Computed values

Formula  Symmetry  Method  Remark  Harmonic mean of the directional hole effective masses [mₑ]
Rb2K2Na4Se3S  I4mm  r²SCAN  doubtful  1.398
Ag2ZnGeS3Te  Cm  r²SCAN  doubtful  0.757
NaLiIn2Se4  I-4  TASK  -  0.754
Ga2S5  I4/m  PBEsol+D3(BJ)  doubtful  0.850